- ordered Ga$_{0.875}$Al$_{0.125}$As (No. 216), Rh at the Al position (RhAl), alloy with an ordered atomic arrangement: HSE06 nearest-neighbour Rh–As distance, charge state -2 2.40 Å, rhodium displacement from the lattice site in the -2 charge state 0.13 Å